Computed values

diffusion of the pair of substitutional Ta and a vacancy on Si sites along the (114)[1-10] symmetric tilt grain boundary in C11b MoSi2 / RPBE (remark: not checked against measurements) / E$_{m}$ along [22$\bar{1}$] 4.93 eV
CuAl$_{2}$ (I4/mcm, No. 140), Sc diffusing by the vacancy mechanism, Al-site substitutional–vacancy pair, vacancy also on the Al site / r2SCAN (remark: not checked against measurements; an upper bound; activation energies built on it missed their lab check) / in-plane migration barrier, (110) plane 1.76 eV / upper limit on the migration energy for diffusion in all three dimensions 2.44 eV / highest saddle-point energy for solute jumps, relative to the most stable solute–vacancy pair 1.58 eV
diffusion of the interstitial O along the coincidence interface of Si-terminated NiSi2(111) with Si-terminated 3C-SiC(111), matched at 9:13 surface cells, rotated by 13.9°, SiC strained by 2.9% and 2.9% / RPBE (remark: the same calculation in r2SCAN missed its lab check; an idealized interface) / E$_{m}$ along [$\bar{1}$01] 1.82 eV / E$_{m}$ along [1$\bar{2}$1] 1.82 eV / lowest-direction migration energy relative to bulk 0.98 eV / migration barrier in the easiest direction minus the bulk's, plus the segregation energy -1.10 eV
diffusion of the pair of substitutional P and a vacancy on Ni sites along the (110) twin boundary in MnP-type NiSi / RPBE (remark: not checked against measurements; a path might leave an antisite behind) / E$_{m}$ along [001] 1.78 eV / E$_{m}$ along [1$\bar{1}$0] 1.78 eV
Ti$_{2}$AlN (P6$_{3}$/mmc, No. 194), interstitial Rh diffusion / r2SCAN (remark: not checked against measurements) / in-plane migration barrier, (001) plane 0.23 eV / upper limit on the migration energy for diffusion in all three dimensions 8.39 eV / dissolution energy of Rh at the rate-limiting saddle point (reference: bulk rhodium) 0.94 eV
cubic Y$_{2}$O$_{3}$, interstitial S diffusion, path: the lowest for long-range travel, charge +2 / HSE06 (remark: not checked against measurements) / activation barrier for hopping 1.30 eV / migration volume (positive if pressure raises the barrier) -1.0 Å3 / strain derivative of the migration barrier for biaxial strain in the (001) plane (tensile positive), minimum over orientations -59 meV/% / strain derivative of the migration barrier for biaxial strain in the (001) plane (tensile positive), maximum over orientations 115 meV/% / (∂E$_{m}$/∂ε)_min over orientations, uniaxial stress along [110], tension positive -106 meV/% / highest change in migration barrier per unit tensile strain over all orientations, uniaxial stress along [110] 84 meV/%
NbSi$_{2}$ (P6$_{2}$22, No. 180), interstitial Na diffusion / optB86b-vdW on r²SCAN geometries (remark: not checked against measurements) / E$_{m}$ along [001] 0.64 eV / migration energy for three-dimensional diffusion 1.37 eV / dissolution energy of Na at the rate-limiting saddle point (reference: bulk sodium) 6.52 eV
Zr (P6$_{3}$/mmc, No. 194), La diffusing by the vacancy mechanism, Zr-site substitutional–vacancy pair, vacancy also on the Zr site / PBEsol on r²SCAN geometries (remark: not checked against measurements) / migration energy for three-dimensional diffusion 0.80 eV / highest saddle-point energy for solute jumps, relative to the most stable solute–vacancy pair 0.83 eV / solute–vacancy binding energy (positive = attractive) 0.47 eV
diffusion of the Ti vacancy along the Σ5 (210)[001] symmetric tilt grain boundary in rock-salt TiN / RPBE (remark: not checked against measurements) / E$_{m}$ along [001] 3.08 eV / E$_{m}$ along [1$\bar{2}$0] 2.99 eV / lowest-direction migration energy relative to bulk -0.54 eV / migration barrier in the easiest direction minus the bulk's, plus the segregation energy -0.85 eV
zinc-blende ZnS (F-43m), Si migration by the interstitial mechanism, path: the lowest for long-range travel, charge 0 / r2SCAN (remark: not checked against measurements) / activation barrier for hopping 0.59 eV
Au (Fm$\bar{3}$m, No. 225), Rh diffusing by the vacancy mechanism, Au-site substitutional–vacancy pair, vacancy also on the Au site / PBEsol on r²SCAN geometries (remark: not checked against measurements) / migration energy for three-dimensional diffusion 1.53 eV / highest saddle-point energy for solute jumps, relative to the most stable solute–vacancy pair 1.53 eV / solute–vacancy binding energy (positive = attractive) 0.00 eV
diffusion of the interstitial N along the coincidence interface of tetragonal WSi2(110) with Si-terminated 3C-SiC(111), 4:9 surface unit cells, twist angle 0.2°, in-plane strain in SiC of -1.7% and -2.5% / RPBE (remark: the same calculation in r2SCAN missed its lab check; an idealized interface) / E$_{m}$ along [$\bar{1}$11] 1.77 eV / migration barrier in the plane, perpendicular to [$\bar{1}$11] 1.77 eV / lowest-direction migration energy relative to bulk 0.96 eV / migration barrier in the easiest direction minus the bulk's, plus the segregation energy -2.61 eV